DFT results

O replacing As in Ga4AsP3 [P-43m, #215] was studied in r2SCAN with HSE06 band edges (remark: further charges may be stable), where its zero-phonon line for hole capture in charge state -1 equals 1.26 eV, its relaxation energy for hole capture in charge state -1 equals 0.77 eV, its mean phonon energy ħω for hole capture at q = -1 equals 21 meV, its lower limit of the Huang-Rhys parameter for hole capture at q = -1 equals 36.0, its classical barrier for nonradiative hole capture in charge state -1 equals 0.08 eV and its peak photon energy emitted if hole capture by the -1 charge state is radiative equals 0.49 eV.

The (101) surface of LaFe2P2 [I4/mmm] (ending in P over Fe) was studied in r2SCAN meta-GGA, where its work function equals 4.29 eV.

Mo replacing vanadium in NaVO2F2 [P2_1, #4] was studied in r2SCAN with HSE06 band edges (remark: further charges may be stable; Its formation energy is below zero at every Fermi level, so either the crystal takes up this defect in bulk, or a competing phase that would limit it isn't listed), where its zero-phonon line for hole capture in charge state 0 equals 2.70 eV, its relaxation energy for hole capture in charge state 0 equals 0.84 eV, its mean phonon energy ħω for hole capture at q = 0 equals 83 meV, its lower limit of the Huang-Rhys parameter for hole capture at q = 0 equals 10.1, its classical barrier for nonradiative hole capture in charge state 0 equals 1.02 eV and its peak photon energy emitted if hole capture by the 0 charge state is radiative equals 1.86 eV.

The (10-10) surface of Zr2NiP2 [P63/mmc] (ending in P (out of Zr2P) over 2 Zr (out of Zr2P) and Ni2P2) was studied in r2SCAN meta-GGA, where its direction-averaged surface stress (tensile positive) equals 2.6 N/m.

Within r2SCAN meta-GGA, orthorhombic ZnGeN2 (110) [Pna2_1, #33] (top layer ZnN, then Zn) is found to have an outward shift δz of outer N atoms with respect to mid-slab of 0.16 Å and an outward shift δz of outer Zn atoms with respect to mid-slab of -0.12 Å.

MgZnO2 (10-14) [R-3m, #166] (top layer MgZnO2, then MgZnO2, from the bulk band edges) was studied in HSE06 hybrid DFT, where its E_vac − E_VBM equals 6.07 eV.

Within r2SCAN with HSE06 band edges, F on Te's site in Cu2TiTe3 [C2/m] (site 4i at 0.42 0 0.64, in the growth that favours it most) is found to have a midgap formation energy of 1.65 eV.

Ga4Al5 (100) [Cmmm, #65] (top layer Ga2Al, then 3 Al) was studied in r2SCAN meta-GGA, where its work function equals 4.25 eV.